InC (Fm-3m), on the lattice of InN; PET-OMAD-S (machine-learned potential); bulk modulus: 196 GPa
Hf4CN3 (Pm-3m), +0.5% biaxial strain in the (001) plane; PET-MAD-S 1.6 (machine-learned potential); volume: 11.9 Å³ per atom
monoclinic ordered NiGe0.5Si0.5 (P21/m, #11), uniaxially strained by +2% along [010]; PBE; longest distance from Si to its first shell of neighbours: 2.424 Å; mean transverse strain: -0.823 %
monoclinic Al2GeSiO7 (Cm, #8), -0.5% biaxial strain parallel to (001); SevenNet-0 (machine-learned potential); energy relative to the unstrained cell: 0.406 meV/atom; mean in-plane stress, positive in tension: -1.223 GPa
Zr2Nb3N5 (I4/mmm); PET-OMat-S (machine-learned potential); shear modulus (Hill average): 101.3 GPa; Young's modulus (Hill average): 269.7 GPa; elastic constant C11: 396.0 GPa; elastic constant C12: 261.7 GPa; elastic constant C13: 139.1 GPa; elastic constant C33: 516.3 GPa
monoclinic W3Nb2C2N3 (Pm, #6), +1% biaxial strain parallel to (010); PET-OMat-S (machine-learned potential); energy relative to the unstrained cell: 5.235 meV/atom; mean in-plane stress, positive in tension: 7.572 GPa
Sn2CGe (R3m), -1.5% biaxial strain in the (10-10) plane, other dimensions held; PBE; density of states within about 0.2 eV of the Fermi level: 0.182 states/eV per atom; mean Fermi velocity: 4.303 10⁵ m/s; energy relative to the unstrained cell: 5.359 meV/atom; mean in-plane stress, positive in tension: -2.544 GPa
orthorhombic ordered AlP0.75Sb0.25 (Amm2, #38); GFN1-xTB (tight binding); shear modulus (Hill average): 32.17 GPa; Young's modulus (Hill average): 83.92 GPa; Poisson's ratio (Hill average): 0.304; Vickers hardness (empirical estimate): 4.857 GPa; longitudinal speed of sound in a polycrystal: 6.141 km/s; transverse speed of sound in a polycrystal: 3.256 km/s
tetragonal HfAl2PbO6 (P4/mmm, #123); SCAN; mean electron effective mass: 0.52 electron masses
rhombohedral Co7Mo3Ti3 (R3m, #160); MACE-MPA-0 (machine-learned potential); formation energy: -0.21 eV per atom
RhSb3 (Im-3), on the lattice of CoSb3; HSE03; computed smallest direct gap: 0.377 eV
trigonal Ta6CN2 (P-31m, #162), P-31m ordering, 33% unlike pairs; rSCAN (remark: doubtful: it includes the strain energy of another functional's geometry); formation energy: -0.95 eV per atom
orthorhombic VHfN2 (Imm2, #44); revPBE (remark: doubtful: it includes the strain energy of another functional's geometry); formation energy: -1.03 eV per atom
FePt3 (P4/mmm); PBEsol; lattice constant a: 3.873 Å; lattice constant c: 3.829 Å; density: 18.54 g/cm³; mean distance to the nearest neighbour: 2.723 Å; shortest distance from Pt to its first shell of neighbours: 2.723 Å; longest distance from Pt to its first shell of neighbours: 2.739 Å [observed: FePt3 (isoferroplatinum, Pm-3m): density 18.42 g/cm³ (calculated from X-ray cell)]
orthorhombic PtRuO4 (Cmmm, #65), uniaxially strained by +0.5% along [010]; PBE; density of states within about 0.2 eV of the Fermi level: 0.613 states/eV per atom
hexagonal ordered Sn0.25Ge0.75 (P63mc, #186), +0.5% biaxial strain parallel to (0001); PBEsol; lowest optical phonon at the zone centre (negative if imaginary): 37.80 cm⁻¹